Simulation summary

With sX-LDA, we obtain for FeMoO₄Cl in P4/nmm, tetragonal a computed band gap of 3.81 eV. Calculations on trigonal NaCrTe$_{2}$ in P$\bar{3}$m1 with HSE06 yield a computed band gap of 0.62 eV. With HSE06, we obtain for HfCoGa2 in Cmcm (+1% biaxial strain in the (100) plane) a computed band gap of 0.00 eV. Calculations on monoclinic Mo$_{2}$TaNbAs$_{6}$ in Cm (at 6 GPa) with HSE06 yield a computed band gap of 0.00 eV. With HSE06, we obtain for hexagonal C40 TiSi$_{2}$ (at 4.5 GPa) a computed band gap of 0.00 eV. Experiment gives TiSi2 (face-centred orthorhombic, Fddd) at ambient pressure a band gap of 0 eV (a metal, no gap). Calculations on ZnTiF6 in Fm-3m with GW (G0W0@r2SCAN) (remark: doubtful: the step to a band edge, which was taken from another method's bands, may not hold here) yield a computed band gap of 8.64 eV. With HSE06, we obtain for monoclinic ordered Mg$_{0.5}$Hg$_{0.5}$S in Cm (-2% biaxial strain in the (001) plane) a computed band gap of 2.08 eV. Calculations on cubic Cs$_{2}$TeBr$_{6}$ in Fm$\bar{3}$m (on the lattice of Cs2TeI6) with PBEsol yield a computed band gap of 2.33 eV.